First-principles data

HSE06 gives Ga2Te3 [Cc] (temperature: 300) a largest eigenvalue of the κl tensor at 300 K (HSE06 + BTE) of 3.55 W/(m·K), an average lattice thermal conductivity without isotope scattering at 300 K from the Boltzmann transport equation using HSE06 of 3.01 W/(m·K), a Γ_4ph/Γ_total of heat-carrying modes (300 K, BTE, HSE06) of 13.5 %, a HSE06 BTE mean free path Λ50 at 50% thermal conductivity accumulation at 300 K of 74.5 nm, a lattice thermal conductivity along the a axis at 300 K from the Boltzmann transport equation with HSE06 of 3.17 W/(m·K) and a BTE-calculated LTC along the b axis at 300 K using HSE06 of 2.45 W/(m·K). Experiment gives Ga2Te3 (sphalerite, F-43m) a thermal conductivity of 1.4 W/(m K) (approximate).

HSE06 predicts that trigonal holmium oxysulfide [P-3m1] has a largest eigenvalue of the κl tensor at 300 K (HSE06 + BTE) of 16.52 W/(m·K).

HSE06 gives ZnInON [Pca21] a largest eigenvalue of the κl tensor at 300 K (HSE06 + BTE) of 29.81 W/(m·K).

HSE06 gives fluoborite (Mg3(BO3)F3) a largest eigenvalue of the κl tensor at 300 K (HSE06 + BTE) of 18.71 W/(m·K).

HSE06 predicts that tetragonal Ag2ZnSnTe4 [I-4] has a largest eigenvalue of the κl tensor at 300 K (HSE06 + BTE) of 1.94 W/(m·K).

HSE06 predicts that tetragonal ZnInAlS4 [I-4] (temperature: 300) has a largest eigenvalue of the κl tensor at 300 K (HSE06 + BTE) of 12.03 W/(m·K), an average lattice thermal conductivity without isotope scattering at 300 K from the Boltzmann transport equation using HSE06 of 11.09 W/(m·K), a Γ_4ph/Γ_total of heat-carrying modes (300 K, BTE, HSE06) of 9.0 %, a HSE06 BTE mean free path Λ50 at 50% thermal conductivity accumulation at 300 K of 175.5 nm, a lattice thermal conductivity along the a axis at 300 K from the Boltzmann transport equation with HSE06 of 10.42 W/(m·K) and a BTE-calculated LTC along the b axis at 300 K using HSE06 of 10.42 W/(m·K).

HSE06+D3 gives trigonal AlSiTe3 [P-31m] (temperature: 300) a largest eigenvalue of the κl tensor at 300 K (HSE06 + BTE) of 7.34 W/(m·K), an average lattice thermal conductivity without isotope scattering at 300 K from the Boltzmann transport equation using HSE06 of 5.72 W/(m·K), a Γ_4ph/Γ_total of heat-carrying modes (300 K, BTE, HSE06) of 8.3 %, a HSE06 BTE mean free path Λ50 at 50% thermal conductivity accumulation at 300 K of 43.6 nm, a lattice thermal conductivity along the a axis at 300 K from the Boltzmann transport equation with HSE06 of 7.34 W/(m·K) and a BTE-calculated LTC along the b axis at 300 K using HSE06 of 7.34 W/(m·K).

HSE06 gives triclinic Y4Zr3O12 [P-1] a largest eigenvalue of the κl tensor at 300 K (HSE06 + BTE) of 7.17 W/(m·K) and an increase in lattice thermal conductivity on isotopic purification at 300 K (HSE06) of 0.28 %.

HSE06 gives monoclinic lithium triniobate [P21/c] (temperature: 300) a largest eigenvalue of the κl tensor at 300 K (HSE06 + BTE) of 3.07 W/(m·K), an average lattice thermal conductivity without isotope scattering at 300 K from the Boltzmann transport equation using HSE06 of 2.44 W/(m·K), a Γ_4ph/Γ_total of heat-carrying modes (300 K, BTE, HSE06) of 8.9 %, a HSE06 BTE mean free path Λ50 at 50% thermal conductivity accumulation at 300 K of 19.4 nm, a lattice thermal conductivity along the a axis at 300 K from the Boltzmann transport equation with HSE06 of 2.20 W/(m·K) and a BTE-calculated LTC along the b axis at 300 K using HSE06 of 3.07 W/(m·K).

HSE06 gives orthorhombic RbMoSbO6 [Ima2] a largest eigenvalue of the κl tensor at 300 K (HSE06 + BTE) of 2.94 W/(m·K).

HSE06 gives chalcopyrite silver gallium selenide (temperature: 300) a largest eigenvalue of the κl tensor at 300 K (HSE06 + BTE) of 1.25 W/(m·K), an average lattice thermal conductivity without isotope scattering at 300 K from the Boltzmann transport equation using HSE06 of 1.22 W/(m·K), a Γ_4ph/Γ_total of heat-carrying modes (300 K, BTE, HSE06) of 26.3 %, a HSE06 BTE mean free path Λ50 at 50% thermal conductivity accumulation at 300 K of 32.3 nm, a lattice thermal conductivity along the a axis at 300 K from the Boltzmann transport equation with HSE06 of 1.25 W/(m·K) and a BTE-calculated LTC along the b axis at 300 K using HSE06 of 1.25 W/(m·K). When AgGaSe2 (I-42d) is measured, the thermal conductivity is 1.1 W/(m K) (single crystal, in the basal plane).

HSE06 predicts that rhombohedral La2MgGeO6 [R-3] has a largest eigenvalue of the κl tensor at 300 K (HSE06 + BTE) of 2.99 W/(m·K).

HSE06 gives orthorhombic Sc2SO6 [P212121] (temperature: 300) a largest eigenvalue of the κl tensor at 300 K (HSE06 + BTE) of 4.81 W/(m·K), an average lattice thermal conductivity without isotope scattering at 300 K from the Boltzmann transport equation using HSE06 of 4.60 W/(m·K), a Γ_4ph/Γ_total of heat-carrying modes (300 K, BTE, HSE06) of 4.0 %, a HSE06 BTE mean free path Λ50 at 50% thermal conductivity accumulation at 300 K of 23.7 nm, a lattice thermal conductivity along the a axis at 300 K from the Boltzmann transport equation with HSE06 of 4.70 W/(m·K) and a BTE-calculated LTC along the b axis at 300 K using HSE06 of 4.25 W/(m·K).

HSE06 predicts that zinc-blende indium phosphide (temperature: 300) has a largest eigenvalue of the κl tensor at 300 K (HSE06 + BTE) of 81.64 W/(m·K), an average lattice thermal conductivity without isotope scattering at 300 K from the Boltzmann transport equation using HSE06 of 82.42 W/(m·K), a Γ_4ph/Γ_total of heat-carrying modes (300 K, BTE, HSE06) of 30.9 %, a HSE06 BTE mean free path Λ50 at 50% thermal conductivity accumulation at 300 K of 830.0 nm, a lattice thermal conductivity along the a axis at 300 K from the Boltzmann transport equation with HSE06 of 81.64 W/(m·K) and a BTE-calculated LTC along the b axis at 300 K using HSE06 of 81.64 W/(m·K). In the lab, it shows a thermal conductivity of 68 W/(m K) (zincblende, 298 K).

HSE06 predicts that magnesiochromite (magnesium chromite) (temperature: 300) (remark: without scattering by spins) has a largest eigenvalue of the κl tensor at 300 K (HSE06 + BTE) of 60.43 W/(m·K), an average lattice thermal conductivity without isotope scattering at 300 K from the Boltzmann transport equation using HSE06 of 61.61 W/(m·K), a lattice thermal conductivity along the a axis at 300 K from the Boltzmann transport equation with HSE06 of 60.43 W/(m·K), a BTE-calculated LTC along the b axis at 300 K using HSE06 of 60.43 W/(m·K) and a lattice thermal cond. κ_latt ∥ c (T = 300 K, HSE06, Boltzmann eq.) of 60.43 W/(m·K).

HSE06 gives rhombohedral Sr2Zr7O16 [R-3] a largest eigenvalue of the κl tensor at 300 K (HSE06 + BTE) of 6.40 W/(m·K).

HSE06 predicts that rhombohedral Al3O3N [R-3m] has a largest eigenvalue of the κl tensor at 300 K (HSE06 + BTE) of 44.33 W/(m·K).

HSE06 gives tetragonal CuNiMnO4 [P4122] (temperature: 300) (remark: without scattering by spins) a largest eigenvalue of the κl tensor at 300 K (HSE06 + BTE) of 3.85 W/(m·K), an average lattice thermal conductivity without isotope scattering at 300 K from the Boltzmann transport equation using HSE06 of 3.05 W/(m·K), a lattice thermal conductivity along the a axis at 300 K from the Boltzmann transport equation with HSE06 of 2.60 W/(m·K), a BTE-calculated LTC along the b axis at 300 K using HSE06 of 2.60 W/(m·K) and a lattice thermal cond. κ_latt ∥ c (T = 300 K, HSE06, Boltzmann eq.) of 3.85 W/(m·K).

HSE06 predicts that tetragonal Zn5In2S8 [I-4m2] has a largest eigenvalue of the κl tensor at 300 K (HSE06 + BTE) of 10.51 W/(m·K).

HSE06 gives rosiaite-type calcium metaantimonate (temperature: 300) a largest eigenvalue of the κl tensor at 300 K (HSE06 + BTE) of 16.89 W/(m·K), an average lattice thermal conductivity without isotope scattering at 300 K from the Boltzmann transport equation using HSE06 of 13.26 W/(m·K), a Γ_4ph/Γ_total of heat-carrying modes (300 K, BTE, HSE06) of 4.9 %, a HSE06 BTE mean free path Λ50 at 50% thermal conductivity accumulation at 300 K of 45.4 nm, a lattice thermal conductivity along the a axis at 300 K from the Boltzmann transport equation with HSE06 of 16.89 W/(m·K) and a BTE-calculated LTC along the b axis at 300 K using HSE06 of 16.89 W/(m·K).

HSE06 predicts that Ag2CdSiS4 [Pc] (temperature: 300) has a largest eigenvalue of the κl tensor at 300 K (HSE06 + BTE) of 0.75 W/(m·K), an average lattice thermal conductivity without isotope scattering at 300 K from the Boltzmann transport equation using HSE06 of 0.70 W/(m·K), a Γ_4ph/Γ_total of heat-carrying modes (300 K, BTE, HSE06) of 23.2 %, a HSE06 BTE mean free path Λ50 at 50% thermal conductivity accumulation at 300 K of 50.6 nm, a lattice thermal conductivity along the a axis at 300 K from the Boltzmann transport equation with HSE06 of 0.69 W/(m·K) and a BTE-calculated LTC along the b axis at 300 K using HSE06 of 0.65 W/(m·K).

HSE06 predicts that monoclinic magnesium metaborate [C2/c] has a largest eigenvalue of the κl tensor at 300 K (HSE06 + BTE) of 28.31 W/(m·K).

HSE06 gives tetragonal MgHg4Te5 [I-4m2] (temperature: 300) (remark: k-mesh untested) a largest eigenvalue of the κl tensor at 300 K (HSE06 + BTE) of 1.14 W/(m·K), an average lattice thermal conductivity without isotope scattering at 300 K from the Boltzmann transport equation using HSE06 of 1.06 W/(m·K), a lattice thermal conductivity along the a axis at 300 K from the Boltzmann transport equation with HSE06 of 1.14 W/(m·K), a BTE-calculated LTC along the b axis at 300 K using HSE06 of 1.14 W/(m·K) and a lattice thermal cond. κ_latt ∥ c (T = 300 K, HSE06, Boltzmann eq.) of 0.87 W/(m·K).

HSE06 gives trigonal LaAgZnAs2 [P3m1] a largest eigenvalue of the κl tensor at 300 K (HSE06 + BTE) of 2.26 W/(m·K).